Calculated properties

At the r²SCAN+rVV10 level, hexagonal Co₂SbTe₂ in P6₃/mmc, hexagonal shows a ΔHf of -0.1 eV atom⁻¹. At the r2SCAN level, orthorhombic AlFe₂Er in Pmma, orthorhombic shows a ΔHf of -0.3 eV atom⁻¹.